DFT results

one hydrogen atom introduced into the amorphous W<sub>64</sub>B<sub>20</sub>N<sub>16</sub> structure, averaged over cells, highest saddle of the easiest percolating path / r²SCAN (remark: a learned potential made the glass) / distance from H to the nearest host atom: 1.80 Å / hydrogen coordination number: 3.7